1. MgInAlO4 (P4122): r²SCAN electrons per atom (filled shells, O 2p) 5.2, band centre from the valence band top (filled shells, O 2p) -1.90 eV
2. Zn5Al4 (I4/mmm): r²SCAN electrons per atom (filled shells, Zn 3d) 10, band centre from the Fermi level (filled shells, Zn 3d) -7.95 eV, electrons per atom (filled shells, Al 3p) 2.8, band centre from the Fermi level (filled shells, Al 3p) -4.45 eV
3. K2Ni(CO3)(PO4) (P21/m): r²SCAN+U electrons per atom (filled shells, K 3p) 6.0, band centre from the valence band top (filled shells, K 3p) -11.50 eV, electrons per atom (filled shells, Ni 3d) 8.1, band centre from the valence band top (filled shells, Ni 3d) -3.36 eV, electrons per atom (filled shells, C 2p) 1.4, band centre from the valence band top (filled shells, C 2p) -6.58 eV
4. C14H10CoN6O4 (Cc): r²SCAN+rVV10 electrons per atom (filled shells, Co 3d) 7.2, band centre from the valence band top (filled shells, Co 3d) -1.77 eV, electrons per atom (filled shells, C 2p) 2.5, band centre from the valence band top (filled shells, C 2p) -5.56 eV, electrons per atom (filled shells, O 2p) 4.7, band centre from the valence band top (filled shells, O 2p) -4.80 eV
5. Mg4Ag (I4/mmm): r²SCAN electrons per atom (filled shells, Ag 4d) 9.9, band centre from the Fermi level (filled shells, Ag 4d) -5.54 eV
6. Rb4CeY3Te8 (R-3m): r²SCAN+rVV10 electrons per atom (filled shells, Rb 4p) 6.0, band centre from the valence band top (filled shells, Rb 4p) -11.78 eV, electrons per atom (filled shells, Ce 5d) 1.8, electrons per atom (filled shells, Ce 4f) 1.2, band centre from the valence band top (filled shells, Ce 4f) -0.15 eV, electrons per atom (filled shells, Y 4d) 1.8
7. La2CuZnAs2O2 (P-4m2): r²SCAN electrons per atom (filled shells, La 5d) 1.4, band centre from the Fermi level (filled shells, La 5d) -3.73 eV, electrons per atom (filled shells, La 4f) 0.2, band centre from the Fermi level (filled shells, La 4f) -2.75 eV, electrons per atom (filled shells, Cu 3d) 9.7, band centre from the Fermi level (filled shells, Cu 3d) -2.69 eV
8. MoNi9Ge2 (P4/mmm): r²SCAN electrons per atom (filled shells, Ge 4p) 3.1, band centre from the Fermi level (filled shells, Ge 4p) -5.14 eV
9. Ag2(SO4)F (C2): r²SCAN+rVV10 electrons per atom (filled shells, F 2p) 5.7, band centre from the Fermi level (filled shells, F 2p) -3.13 eV
10. Y3TiO5(OH)3 (P21/m): r²SCAN electrons per atom (filled shells, Y 4d) 1.1, band centre from the valence band top (filled shells, Y 4d) -2.35 eV, electrons per atom (filled shells, Ti 3d) 2.0, band centre from the valence band top (filled shells, Ti 3d) -2.54 eV, electrons per atom (filled shells, O 2p) 4.9, band centre from the valence band top (filled shells, O 2p) -1.86 eV
11. FeCo3Ga2 (P-3m1): r²SCAN electrons per atom (filled shells, Ga 4p) 2.6, band centre from the Fermi level (filled shells, Ga 4p) -4.19 eV
12. Ba2BiSnTe5 (Cmc21): r²SCAN+rVV10 electrons per atom (filled shells, Ba 5p) 6.0, band centre from the Fermi level (filled shells, Ba 5p) -14.11 eV, electrons per atom (filled shells, Bi 6s) 2.0, band centre from the Fermi level (filled shells, Bi 6s) -11.64 eV, electrons per atom (filled shells, Bi 6p) 2.5, electrons per atom (filled shells, Sn 5s) 1.6
13. Tl2PbMgO6 (R3): r²SCAN electrons per atom (filled shells, Pb 6p) 0.9, band centre from the valence band top (filled shells, Pb 6p) -3.14 eV, electrons per atom (filled shells, O 2p) 5.0, band centre from the valence band top (filled shells, O 2p) -1.75 eV
14. PdAgAuAl (P4mm): r²SCAN electrons per atom (filled shells, Al 3p) 2.3, band centre from the Fermi level (filled shells, Al 3p) -4.60 eV
15. Y5CuGa4 (P4/mmm): r²SCAN electrons per atom (filled shells, Y 4d) 2.1, band centre from the Fermi level (filled shells, Y 4d) -2.19 eV, electrons per atom (filled shells, Cu 3d) 9.7, band centre from the Fermi level (filled shells, Cu 3d) -3.08 eV, electrons per atom (filled shells, Ga 4s) 1.2, band centre from the Fermi level (filled shells, Ga 4s) -6.50 eV
16. YWGe3 (P63/mmc): r²SCAN electrons per atom (filled shells, Y 4d) 2.0, band centre from the Fermi level (filled shells, Y 4d) -3.83 eV, electrons per atom (filled shells, W 5d) 5.2, band centre from the Fermi level (filled shells, W 5d) -3.19 eV, electrons per atom (filled shells, Ge 4s) 1.3, band centre from the Fermi level (filled shells, Ge 4s) -9.74 eV
17. Ba2YCu2F11 (P32): r²SCAN+U electrons per atom (filled shells, F 2p) 5.7, band centre from the valence band top (filled shells, F 2p) -1.97 eV
18. Sc3PdIn3Ge2 (P-62m): r²SCAN electrons per atom (filled shells, In 5p) 2.3, band centre from the Fermi level (filled shells, In 5p) -3.89 eV, electrons per atom (filled shells, Ge 4s) 1.3, band centre from the Fermi level (filled shells, Ge 4s) -9.30 eV, electrons per atom (filled shells, Ge 4p) 3.2, band centre from the Fermi level (filled shells, Ge 4p) -3.40 eV
19. La4CoPd3 (Pmm2): r²SCAN electrons per atom (filled shells, Pd 4d) 9.2, band centre from the Fermi level (filled shells, Pd 4d) -3.39 eV
20. C18H20CuN6O8 (P-1): r²SCAN+rVV10 electrons per atom (filled shells, N 2p) 3.3, band centre from the valence band top (filled shells, N 2p) -5.55 eV, electrons per atom (filled shells, H 1s) 0.6, band centre from the valence band top (filled shells, H 1s) -7.01 eV
21. CaLa2CoSn (P4/mmm): r²SCAN electrons per atom (filled shells, Sn 5s) 1.5, band centre from the Fermi level (filled shells, Sn 5s) -6.58 eV, electrons per atom (filled shells, Sn 5p) 3.4, band centre from the Fermi level (filled shells, Sn 5p) -1.19 eV
22. SrIn2TiF8 (P2/m): r²SCAN+U+rVV10 electrons per atom (filled shells, In 5s) 1.8, band centre from the valence band top (filled shells, In 5s) -2.04 eV, electrons per atom (filled shells, In 5p) 0.5, band centre from the valence band top (filled shells, In 5p) -4.50 eV, electrons per atom (filled shells, Ti 3d) 1.7, band centre from the valence band top (filled shells, Ti 3d) -6.48 eV
23. AgRhMo2O8 (P-3m1): r²SCAN electrons per atom (filled shells, Ag 4d) 9.9, band centre from the valence band top (filled shells, Ag 4d) -1.57 eV, electrons per atom (filled shells, Rh 4d) 7.1, band centre from the valence band top (filled shells, Rh 4d) -2.60 eV, electrons per atom (filled shells, Mo 4d) 3.5, band centre from the valence band top (filled shells, Mo 4d) -5.11 eV
24. C10H18Cl2O2 (P21): r²SCAN+rVV10 electrons per atom (filled shells, Cl 3p) 5.2, band centre from the valence band top (filled shells, Cl 3p) -1.90 eV